Zr4TiZn [P4/mmm, No. 123]
functional: rMS-RPBEl
average DOS within approximately ±0.2 eV of the Fermi level: 1.233 states/eV per atom

CaNi2Cd [R-3m, No. 166]
functional: DFT-HSE06
formation energy per atom: 0.0 eV/atom

Nb3Si2 [P4/mbm, No. 127]
functional: r2SCAN+D3(BJ)
average DOS within approximately ±0.4 eV of the Fermi level: 0.533 states/eV per atom

ordered Ba0.5Ca0.5WS4 [I-4, No. 82]
functional: DFT-r2SCAN
effective mass of electrons: 1.05 m_0

kesterite Ag2ZnSiS4, +0.8% uniaxial deformation along [110]
functional: r2SCAN+D3(BJ)-ATM
elastic strain energy: 0.250 meV per atom
applied uniaxial stress (σ > 0 for tension): 0.488 GPa

MgCd2S3 [Immm, No. 71]
functional: DFT-r2SCAN
mean atomic volume: 19 Å3/atom

cubic LaAlO3
functional: DFT-r2SCAN
density: 6.539 g/cm^3
mean nearest-neighbour (NN) spacing: 2.050 Å
average nearest-neighbor distance around La (CN = 4): 2.678 Å
measured: LaAlO3 (rhombohedral perovskite, R-3c): density 6.51 g/cm³

Cu4InSn [F-43m, No. 216]
functional: PET-MAD-S 1.6 (machine-learned potential)
mean atomic volume: 15 Å3/atom

NbV2 [Fd-3m, No. 227]
functional: DFT-r2SCAN
mean atomic volume: 15 Å3/atom

NaPt2S3 [R-3m]
functional: vdW-DF2
C33: 43.95 GPa
C44: 6.69 GPa
VRH Poisson's ratio: 0.328
polycrystalline longitudinal elastic wave velocity vl: 3.087 km/s
S-wave velocity of the polycrystalline material: 1.563 km/s
Debye temperature (elastic): 185.6 K

PtPdSe4 [C2/m, No. 12]
functional: rVV10
mean atomic volume: 21 Å3/atom

cinnabar (HgS), (10-10) plane strained biaxially by -4.5%
functional: HSE06+D3(BJ)
calculated lowest direct band-gap energy E_dir: 2.127 eV
measured: unstrained HgS (cinnabar (alpha), P3121): band gap 2.1 eV (direct)

LiAlO2 [R-3m, No. 166]
functional: HSE06+BSE
exciton binding energy (lowest direct state): 0.773 eV
first bright exciton energy EX: 4.929 eV
BSE refractive index at 589 nm: 1.755
measured: LiAlO2 (phase not stated): refractive index 1.624 (at 589 nm, in the basal plane)

ordered AlTa0.5Nb0.5O4 [Immm, No. 71]
functional: DFT (LDA)
formation energy per atom: -3.2 eV/atom

Cs2Rb3LiF6 [C2, No. 5]
functional: PET-MAD-S 1.6 (machine-learned potential)
remark: without LO-TO splitting
highest phonon wavenumber at q = 0 (without LO–TO splitting): 409 cm⁻¹

Sc4MoAl3 [I4/mmm, No. 139]
functional: OFR2
formation energy per atom: -0.4 eV/atom

Zn3ZrTi2N6 [P31m, No. 157]
functional: DFT-PBEsol
mean atomic volume: 11 Å3/atom

SnTe [P63/mmc, No. 194]
functional: LC-ωPBE
remark: doubtful
calculated lowest direct band-gap energy E_dir: 4.860 eV
measured: SnTe (Fm-3m): band gap 0.18 eV

ScCo3Al4 [Im-3m, No. 229]
functional: MS-B86bl
formation energy per atom: -0.2 eV/atom

Ba3PtO4 [I4/mmm]
functional: r2SCAN+rVV10
mean atomic volume: 18 Å3/atom

MoWPt10 [C2/m]
functional: PET-OMAD-S (machine-learned potential)
formation energy per atom: -0.2 eV/atom

AlAsO4 [Cmmm]
functional: DFT (LDA)
hole conductivity effective mass (directional harmonic mean): 1.240 m_0

Cu3PS4 [P-43m, No. 215]
functional: rSCAN
calculated band gap: 0.0 eV

AuCu2AsTe4 [I-42m], on the lattice of AgCu2AsTe4
functional: HSE03
average DOS within approximately ±0.2 eV of the Fermi level: 0.110 states/eV per atom

CaPdAgSi2 [I-4m2, No. 119]
functional: DFT-PBEsol
frequency of the lowest Γ-point optical mode (negative values denote imaginary frequencies): 107.3 cm⁻¹
phonon contribution to the basal-plane electrical resistivity at 300 K: 18.46 μΩ cm
c-axis electron-phonon resistivity at 300 K: 11.16 μΩ cm
electron-phonon coupling strength λ: 0.375
conduction-electron mean free path at 300 K: 8.353 nm

BaPtCu4 [P-6m2]
functional: DFT-HSE06
calculated band gap: 0.0 eV

HfTa3P4 [Pm-3m, No. 221]
functional: DFT-HSE06
calculated band gap: 0.0 eV

ordered In0.75Al0.25P0.75As0.25 [Cm, No. 8]
functional: DFT-r2SCAN
mean atomic volume: 25 Å3/atom

AlB2-type ZrB2
functional: DFT-PBEsol
intrinsic resistivity at 300 K: 5 μΩ cm
measured: resistivity 9.2 μΩ cm (298 K)

ordered MgS0.8Se0.2 [I4/mmm, No. 139]
functional: HISS
calculated band gap: 4.1 eV

Sr4As2HBr [R-3m, No. 166]
functional: TPSS
hole conductivity effective mass (directional harmonic mean): 0.788 m_0

Mo3Al5 [Cmmm]
functional: MS2
mean atomic volume: 15 Å3/atom